DFT results

## MoGe2 in Pnma
PW91 results
DOS within ~0.4 eV of EF: 0.153 states/eV per atom

## ordered W0.5Mo0.5O2 in Cm, under an applied pressure of 2 GPa
PBE+D3(BJ) results
lattice constant a: 9.835 Å
unit-cell parameter b: 2.818 Å
unit-cell edge length c: 4.881 Å
density ρ: 8.559 g/cm3
mean NN distance: 2.032 Å
minimum distance from Mo to its nearest neighbors: 2.041 Å

## Na2CdSe2O6 in R-3m
DFT-LDA results
min. optical phonon freq. at Γ (imag. as negative): -140.7 1/cm
one-third of the trace of the high-frequency dielectric tensor: 3.333
isotropically averaged refractive index n(λ → ∞): 1.826
birefringence (ne − no): -0.221

## cadmium fluoride in P3121
DFT-LDA results
remark: doubtful: it includes the strain energy of another functional's geometry
formation enthalpy: -2.19 eV atom⁻¹
observed: CdF2 (Fm-3m): formation enthalpy -700.4 kJ/mol, or -2.42 eV/atom (298 K, fluorine bomb calorimetry)